When Zn$_{3}$S$_{2}$Se (R3m, rhombohedral) (+3% biaxial strain in the (0001) plane) is calculated with mBJ, the computed smallest valence-to-conduction band gap at the same k-point is 3.118 eV.

We ran HSE06 on BaMgOS (P6$_{3}$mc, hexagonal) and found that its computed smallest valence-to-conduction band gap at the same k-point is 4.745 eV.

When NaGeAs (P6$_{3}$mc, hexagonal) (on the lattice of NaGeP) is calculated with M11-L, the computed smallest valence-to-conduction band gap at the same k-point is 1.887 eV.

We ran r²SCAN50 on In4Ga2P3As3 (P3m1) (at 1 GPa) and found that its computed smallest valence-to-conduction band gap at the same k-point is 3.111 eV.

We ran HSE06 on Ba5SeS3Te (Cm) and found that its computed smallest valence-to-conduction band gap at the same k-point is 2.743 eV.

We ran rVV10 on ordered In$_{0.75}$Ga$_{0.25}$Te$_{0.5}$Se$_{0.25}$S$_{0.25}$ (Cm, monoclinic) (remark: doubtful: the gap is so narrow that the bands may be crossed or inverted) and found that its computed smallest valence-to-conduction band gap at the same k-point is 0.052 eV.

When the barium copper hafnium sulfide BaCu$_{2}$HfS$_{4}$ (I222, orthorhombic) (+2.4% uniaxial strain along [100]) is calculated with HSE06, the computed smallest valence-to-conduction band gap at the same k-point is 2.468 eV.

We ran sX-LDA on the hafnium zirconium platinum selenide HfZrPtSe$_{6}$ (P3m1, trigonal) (-0.5% biaxial strain in the (0001) plane) (remark: doubtful: the gap is so narrow that the bands may be crossed or inverted) and found that its computed smallest valence-to-conduction band gap at the same k-point is 1.140 eV.